DFT results

Formula  Symmetry  Case  Method  Remark  Result  experiment
Ba2SeTe  P4/mmm  -  GGA-PBE  doubtful: it includes the strain energy of another functional's geometry  formation energy referenced to the Fm-3m phases of BaTe and BaSe 33.83 meV atom⁻¹  -
BaBiCd2Sb (11-20)  P3m1  7.4 Å thick  revPBE  -  ionization energy 3.32 eV  -
GeSi2Sn  P3m1  neutral Sn antisite on the Ge site, 36 atoms per supercell, pure elements as reference  GGA-PBEsol  -  defect formation enthalpy ΔHf 0.11 eV  -
Hf6S6SeTe5  P31m  -  PET-OMAD-S (machine-learned potential)  doubtful: it includes the strain energy of another functional's geometry  formation energy -1.24 eV atom⁻¹  -
CaS2Se2Sn3  P4/mmm  -  GGA-PBE  -  formation energy -0.83 eV atom⁻¹  -
Sc2Ge2Te5  P-3m1  neutral Te vacancy (next to 3 Sc), 36-atom cell  rev-vdW-DF2  doubtful: the moment doesn't fit the electron count, so bands are partly filled on this k-mesh  calculated maximum bandgap in the neighbourhood of the Fermi energy 0.342 eV; calculated HOMO-LUMO gap 0.000 eV  -
Al2Se3  R3  neutral Al self-interstitial, 40 atoms per supercell  r²SCAN  -  highest spin magnetic moment among all atomic sites 0.037 μB  -
PbSn4Te5  I4/mmm  (110) surface, 6.4 Å film  RPBE  -  calculated E_gap 0.83 eV  -
MgAgAs-type LuNiSb  -  Sc incorporated on the Lu sublattice, substitution level 1/8  GGA-PBEsol  -  energy of substitution -0.09 eV  -
PbSe2Sn  P4/mmm  -  PET-OMat-S (machine-learned potential)  -  mean atomic volume 29.0 Å³ per atom  -
W2SeTe3  P3m1  Sb substituting for Te (site 3 of 3), 1 in 12  PET-OMat-S (machine-learned potential)  doubtful: it includes the strain energy of another functional's geometry  energy of substitution 0.94 eV  -
HfSe4Zr (100)  I-4m2  10.5 Å thick  GGA-PBEsol  -  calculated E_gap 0.48 eV  -
Li3Te3Tl  Pm-3m  -  PW91  doubtful  near-Fermi-level density of states (DOS, window half-width ≈ 0.4 eV) 0.367 states/eV per atom  -
Ga4NAs2Sb  Pmm2  Pb substituting for Ga (next to 2 N), 1 in 16  r²SCAN  -  near-Fermi-level density of states (DOS, window half-width ≈ 0.4 eV) 0.084 states/eV per atom  -
NiSb2 (010)  Pnnm  6.3 Å thick  r2SCAN+rVV10  -  electron work function 4.52 eV  -
Ga6S3SeTe2  -  ultrathin sheet  HSE  -  calculated E_gap 2.54 eV  -
STe8 (100)  C2  3.7 Å thick  GGA-PBEsol  -  calculated smallest direct gap 1.226 eV  -
Al5As3PSb (010)  Cm  6.1 Å thick  HSE06@PBE  -  calculated smallest direct gap 1.026 eV  -
GeSeSn2Te2 (11-20)  P3m1  6.5 Å thick  HSE06@PBE  -  ionization energy 4.92 eV  -
Ba2CaO6W  I4/m  La incorporated on the Ba sublattice, substitution level 1/6  GGA-PBEsol  -  unit-cell edge length a 5.884 angstrom; unit-cell parameter c 8.348 angstrom; average distance from the impurity site to the 12 nearest atoms 2.900 angstrom; ΔV_atom/V_atom -1.072 %  -
InGaAl2O6  R3  W substituting for In, 1 in 4  GGA-PBE  -  calculated maximum bandgap in the neighbourhood of the Fermi energy 3.093 eV; calculated HOMO-LUMO gap 0.000 eV  -
CuPt-ordered AsGa2P  -  -  GLLB-SC  -  calculated E_gap 1.81 eV  GaP0.5As0.5 (alloy, F-43m): band gap 2.05 eV
SnO2  P3221  (0001) surface, 6.4 Å film  DFT-LDA  -  ionization energy 7.97 eV  SnO2 (P42/mnm): ionisation energy 7.9 eV
NbO4Y  P21  -  GGA-PBE  -  bulk modulus B0 131 GPa  -
Ag2Ga2SrZr  Imm2  -  MACE-MPA-0 (machine-learned potential)  -  bulk modulus B0 64 GPa  -
GeC7  P-43m  -  r²SCAN  -  unit-cell edge length a 3.853 angstrom  -
cristobalite-type AlO4P  I-4  -  HSE06@PBE  -  calculated E_gap 7.47 eV  AlO4P (phase not stated): optical gap 8.1 eV
AlPb (100)  C2/m  15.8 Å thick  GGA-PBEsol  -  γ_surf 0.54 J/m²  -
CNb2  P-3m1  neutral C vacancy defect, C-rich case, periodic cell with 27 atoms  revPBE  doubtful: it includes the strain energy of another functional's geometry  defect formation enthalpy ΔHf 2.72 eV  -
O8ScSi2Ta  I-4m2  Sb incorporated on the Si sublattice (site 1 of 2), substitution level 1/6  GGA-PBEsol  -  calculated maximum bandgap in the neighbourhood of the Fermi energy 1.964 eV; calculated HOMO-LUMO gap 0.000 eV  -
4H-Ag  P63/mmc  Pt substituting for Ag (site 1 of 2), 2.78% Pt  GGA-PBE  -  unit-cell edge length a 2.933 angstrom; unit-cell parameter c 9.544 angstrom; average distance from the impurity site to the 12 nearest atoms 2.909 angstrom; ΔV_atom/V_atom -0.372 %  -
GeP  -  sheet  r²SCAN  -  ionization energy 5.91 eV  -